Calculated properties

[LDA] Hf3NbC2Si2 (P3m1): reflectance at 589 nm = 49.77 %, refractive index at 589 nm = 3.474, extinction coefficient at 589 nm = 2.765, refractive index at 193 nm = 1.931, extinction coefficient at 193 nm = 2.412
[LAK] WAu5 (P-62m), ε_biax = +2.4% in the (0001) plane: reflectance at 589 nm = 46.10 %, refractive index at 589 nm = 3.681, extinction coefficient at 589 nm = 2.325, refractive index at 193 nm = 1.270, extinction coefficient at 193 nm = 2.071